Simulation summary

[DFT (PBEsol)] Re2C (P63/mmc), neutral C-on-Re antisite, 24-atom cell: mean radial displacement of the defect's first coordination shell (positive outward) = -0.010 Å, maximum host-atom displacement Δr_max = 0.085 Å
[DFT (PBEsol)] monoclinic HfTi3Si4 (Pm), neutral Si vacancy (site 4 of 4), 32-site supercell: mean radial displacement of the defect's first coordination shell (positive outward) = -0.025 Å, maximum host-atom displacement Δr_max = 0.099 Å
[DFT (PBEsol)] tetragonal lithium cobalt(II) phosphate (LiCoPO4) (I-4), neutral Co on the P site, 35-site supercell (remark: doubtful): mean radial displacement of the defect's first coordination shell (positive outward) = 0.199 Å, maximum host-atom displacement Δr_max = 0.202 Å
[r2SCAN meta-GGA] AlBAs2 (I212121), neutral As vacancy (site 3 of 3), 32-atom cell: mean radial displacement of the defect's first coordination shell (positive outward) = 0.447 Å, maximum host-atom displacement Δr_max = 0.549 Å
[PBE+D3(BJ)] hexagonal TaNbW2Se8 (P-6m2), neutral W vacancy, 36-site supercell: mean radial displacement of the defect's first coordination shell (positive outward) = 0.014 Å, maximum host-atom displacement Δr_max = 0.064 Å
[DFT (PBEsol)] rhombohedral Y2TeSe (R-3m), neutral Te vacancy, 28-site supercell: mean radial displacement of the defect's first coordination shell (positive outward) = -0.088 Å, maximum host-atom displacement Δr_max = 0.100 Å
[DFT (PBEsol)] triclinic InGaAlAs3 (P1), neutral In on the As site (site 3 of 6), 24-site supercell: mean radial displacement of the defect's first coordination shell (positive outward) = 0.110 Å, maximum host-atom displacement Δr_max = 0.233 Å
[DFT (PBE)] rhombohedral KO3Br (R3m), neutral K vacancy, 45-site supercell: mean radial displacement of the defect's first coordination shell (positive outward) = 0.197 Å, maximum host-atom displacement Δr_max = 0.346 Å